Simulation summary

Within r²SCAN+rVV10 with HSE06 band edges, the trigonal Tm2O2S (0001)/orthorhombic Cu2CdGeS4 (010) interface (remark: 4f levels left out) is found to have a valence band lineup (film measured from the substrate) of -0.720 eV and a conduction band lineup (film measured from the substrate) of 1.71 eV.
the orthorhombic Si2N2O (110)/cubic AlP (110) interface was studied in r²SCAN+rVV10 with HSE06 band edges, where its valence band lineup (film measured from the substrate) equals -1.33 eV and its conduction band lineup (film measured from the substrate) equals 3.06 eV.